[r²SCAN] Zr4O (R-3), C_O defect (site 1 of 2), substitution level 1/6: mean density of states in a window of roughly ±0.4 eV centred on E_F = 0.633 states/eV per atom
[vdW-DF-C09] CsTlTaCl6 (P3m1): V/N = 26.8 Å3/atom
[BEEF-vdW] CrPd6Zn (Pmmm), Pt_Pd defect (next to 2 Cr, 8 Pd and 2 Zn), substitution level 1/24 (remark: doubtful: it includes the strain energy of another functional's geometry): substitution energy = -0.11 eV
[RS-DDH] Mg2AlBiO6 (R3) (remark: doubtful): theoretical largest energy gap near the Fermi level = 3.688 eV
[r²SCAN] RhZn (Pm-3m): ΔH_f = -0.43 eV per atom
[r²SCAN] Ga8As7Sb (P3m1), neutral V_As defect (site 5 of 7), calculated in a cell of 48 atoms: average outward breathing displacement of the defect's nearest neighbours = -0.327 angstrom, largest displacement magnitude among host-lattice atoms = 0.443 angstrom
[rSCAN] W2AlInO8 (C2/c) (remark: doubtful: it includes the strain energy of another functional's geometry): ΔH_f = -2.30 eV per atom
[r²SCAN+D3(BJ)] Hf2S2SeTe (Pm), isolated sheet, 2-layer stack: cleavage energy E_cl = 0.33 J m⁻²
[r²SCAN] r-TiAl2, (001) face, film 18.1 angstroms in thickness: work function = 4.34 eV
[PBEsol+D3(BJ)] SrCaSi (F-43m): hole effective mass (harmonic mean over directions) = 0.516 m_0
[r²SCAN] TaNb3W8 (Cm): V/N = 16.5 Å3/atom
[GGA-PBEsol] Au2Ag7Ga2 (C2/m), (010) face, film 12.0 angstroms in thickness: surface energy σ = 1.24 J m⁻²
[DFT-LDA] Ta4Ru5Zn (P4/mmm), (110) face, film 4.5 angstroms in thickness: work function = 4.55 eV
[HSE] BiSb2GaSe6, neutral V_Sb defect (5-fold site) in a sheet, calculated in a cell of 20 atoms (remark: doubtful): theoretical largest energy gap near the Fermi level = 0.822 eV
[GGA-PBEsol] Li4UO5 (I4/m), (110) surface, 4.7 Å film: ionization potential = 5.22 eV
[TM] CuAuSn (F-43m), (110) surface, 4.3 Å film (remark: doubtful: it includes the strain energy of another functional's geometry): surface energy σ = 1.09 J m⁻²